Computed values

When the etch step (*Ge)(*Si)SiF2 + H(g) → (*Si)SiHF2 + *Ge• (H• breaking the Si-Ge back bond, from the Si side; once the site has reacted with 1 F2) on Si0.5Ge0.5(100)-(2×1) slab with every dimer atom bonded to a single F (Si site starting with two Si–F bonds (1.59, 1.59 Å), one Si–Si bond (2.34 Å) and one Si–Ge bond (2.38 Å), 1.22 nm² periodic cell) is calculated with r2SCAN+rVV10 (remark: its electronic state is in doubt; one random arrangement of the alloy), the zero-point energy correction to the reaction energy, from separated reactants to product is 0.22 eV.
When the etch step (*Si)SiHF2 → *SiF + SiHF(g) (SiHF leaving) on Si(111) with one H on each top Si atom (simulation cell with a 1.15 nm² cross-section parallel to the surface) is calculated with r2SCAN+rVV10, the zero-point energy correction to the reaction energy, products separated is -0.13 eV.
When the reaction H* + H* → H2(g) (recombinative desorption) at the two atoms of one dimer (C-H and C-H) on H-covered diamond(001)-2×1 (1.01 nm² cell) is calculated with r2SCAN+rVV10, the zero-point vibrational energy (ZPVE) correction to the reaction energy for forming the separated products is -0.38 eV.
We ran r2SCAN+rVV10 on the reaction O-SiHMe2* + H → O-SiMe2* + H2 (hydrogen abstraction by a radical; following O-H* + SiH2Me2 → O-SiHMe2* + H2; the grafted Si is bonded to one O of the surface) on OH-terminated α-cristobalite SiO2(101) with 4.9 OH nm⁻² as single silanols (calculated in a cell of 1.63 square nanometers) and found that its change in zero-point energy from isolated reactants to isolated products is 0.01 eV.
We ran r2SCAN+rVV10 on the etch step *HfF5 + HCl(g) → *HfF5-Cl + H (on 1 F) (HCl splitting its H-Cl bond) on fluorinated (-111)-oriented slab of monoclinic HfO2 with 18.3 × 10¹⁴ fluorine atoms per cm² (simulation cell with a 1.31 nm² cross-section parallel to the surface) (remark: other bonds change too; the product isn't quite the equation's; the surface is metastable, as it has a lower form) and found that its zero-point energy correction to the reaction energy, from separated reactants to product is 0.13 eV.
We ran r2SCAN+rVV10 on the reaction SiH2Cl* → SiHCl* + H* (decomposition of an adsorbed fragment; the group's H moves to a surface Si atom that is three or more bonds from its site, and its Si atom bonds to a surface Si atom that is two bonds from its site) at the two atoms of one dimer (Si-SiH2Cl and Si-Cl) on otherwise pristine Si(001)-2×1 surface except for one C atom located just underneath the site (cell cross-section 2.36 nm² parallel to the surface) (remark: other bonds change too) and found that its ΔZPE of reaction is 0.01 eV.
We ran r2SCAN+rVV10 on the etch step HBr(g) → Br (on 3 Pt) + H (on 1 Pt) (HBr breaking its H-Br bond) on bare platinum (111) facet (simulation cell with a 1.07 nm² cross-section parallel to the surface) (remark: its electronic state is in doubt) and found that its zero-point energy correction to the reaction energy, from separated reactants to product is 0.05 eV.
When the etch step *RuO2Cl + *Cl → RuO2Cl2(g) (the Ru is an adatom, and takes Cl from the terrace) on (0001) surface of ruthenium carrying 6.0 Cl per nm² on the terrace (simulation cell with a 1.01 nm² cross-section parallel to the surface) is calculated with r2SCAN+rVV10, the zero-point energy correction to the reaction energy, products separated is -0.01 eV.
We ran r2SCAN+rVV10 on the reaction La-O + H2O → La-OH + H-O of one molecule with one La-O bond in La2Si2O7 (amorphous) (single typical site, bond length 2.64 Å, first shell of target La: 8 O, of leaving O: 1 Si and 3 La, angles to the bond at O: 94°, 98°, 113°) (remark: a learned potential made the glass; other bonds change too; the attacked bond doesn't fully break) and found that its ZPE(products) − ZPE(free reactant molecule) − ZPE(empty glass) is 0.07 eV.
We ran r2SCAN+rVV10 on the reaction Mg(C5H5)2(g) → MgC5H5* + C5H5* (dissociative adsorption; MgC5H5 goes to the N atom and C5H5 to the Ga atom) at two top atoms that surface each other across a trough (bare Ga and bare N) on adsorbate-free GaN(10-10) (cell cross-section 1.32 nm² parallel to the surface) and found that its zero-point energy correction to the reaction energy from the separated reactants to the product is -0.01 eV.
We ran r2SCAN+rVV10 on the etch step *Zn + *OH + HCl(g) → *Zn-Cl + H2O(g) (HCl turning OH into H2O, with its Cl going to Zn; once the site has reacted with 1 HCl) on uncovered amorphous InGaZnO4 surface (simulation cell with a 1.16 nm² cross-section parallel to the surface) (remark: one patch of a glass that a learned potential made) and found that its zero-point vibrational energy correction to the overall reaction energy, separated reactants to separated products is 0.05 eV.
When the reaction MoO2Cl2 → MoO2Cl* + Cl* (dissociative adsorption) on clean molybdenum (110) surface (cell cross-section 1.12 nm² parallel to the surface) is calculated with r2SCAN+rVV10 (remark: other bonds change too), the zero-point energy correction to the reaction energy from the separated reactants to the product is -0.01 eV.